HgS2Zn (P3m1) | PBEsol | single-crystal elastic constant C13 47.96 GPa | single-crystal elastic constant C33 127.9 GPa | single-crystal elastic constant C44 19.94 GPa
In3Y, slab cut parallel to the (111) plane, around 10 angstroms thick, outermost indium swapped out for aluminum | WC (remark: doubtful) | electronic DOS in a window of about ±0.2 eV centered on the Fermi energy 0.603 states/eV per atom